First-principles data

compound  symmetry  case  functional  remark  result
unimolecular decomposition of HfOCl2(g) to HfCl2(g) and O(g)  -  -  ωB97M-V//ωB97X-D3(BJ)  not checked against measurements  bond cleavage energy at 0 K 7.08 eV
PdCd  P4/mmm  r2SCAN structure  PBEsol + Boltzmann transport with a constant mean free path  the same calculation in r2SCAN missed its lab check; the mean Hall coefficient's sign depends on the scattering that is assumed  weak-field ordinary Hall coefficient at 295 K with the magnetic field along the a axis -0.339 ×10⁻¹⁰ m³/C; R_H (ordinary, B → 0, B ∥ c, T = 295 K, negative if electron-like) 0.848 ×10⁻¹⁰ m³/C; ordinary Hall effect (OHE) coefficient averaged over orientations at 295 K (weak field, negative for electrons) 0.057 ×10⁻¹⁰ m³/C
a-Al2O3 slab with 7.2 surface OH per nm²  -  3-hexyne adsorbed, 1.11 nm² cell  transition-state theory on optB88-vdW//r2SCAN+rVV10  not checked against measurements; includes a surface proton's move; one patch of a glass that a learned potential made; the slab has a lower form  Arrhenius activation energy of molecular desorption at 250 °C 0.78 eV; log10 of the rate coefficient for molecular desorption in s⁻¹ at 150 °C 7.6; log10 of the rate coefficient for molecular desorption in s⁻¹ at 250 °C 9.4; log10 of the rate coefficient for molecular desorption in s⁻¹ at 350 °C 10.6; log10 of the rate coefficient for molecular desorption in s⁻¹ at 450 °C 11.4
isolated O⁰–Bi⁰ atom pair  -  lowest electronic state found, relative to the separate atoms  scalar-relativistic ωB97M-V  not checked against measurements; lacks spin-orbit coupling, which matters here  interaction energy ΔE_int at 1.5 Å 2.147 eV; interaction energy ΔE_int at 1.6 Å -0.908 eV; interaction energy ΔE_int at 1.8 Å -3.277 eV
CH3N(CH3)CHCN(CH3)CH3 on Co(0001)  -  -  RPBE//rev-vdW-DF2  the same calculation in rev-vdW-DF2 missed its lab check  energy of formation from CH4(g), NH3(g) and H2(g) 8.57 eV
pristine (001) facet of monoclinic-phase HfO2  -  ordered monolayer of the phosphonic acid C12H27O3P (R-PO(OH)2 → RPO3H* + H*, R = dodecyl, H* on a surface anion), 3.79 molecules per nm², 1 per cell  optB88-vdW on rev-vdW-DF2 geometries  not checked against measurements; includes a rearrangement of the surface  reaction energy per molecule relative to the uncoated surface and gas-phase molecules (negative = favorable) -4.88 eV
gas-phase dissociative electron attachment e⁻ + iPrCp → C8H10⁻ (SMILES CC(C)C1=CC=C[C]1) + H  -  parent molecule: isopropylcyclopentadienyl radical  r2SCAN-D4//ωB97X-D3(BJ)  not checked against measurements  0 K thermochemical limit for the reaction 3.04 eV
the reaction Ti(NH2)F4* → Ti(NH2)F3* + F* on N/Ti-terminated TiN(100)  -  -  RPBE//rev-vdW-DF2  this method puts whole depositions too far uphill  reaction energy E_rxn, non-interacting separate adsorbates -0.06 eV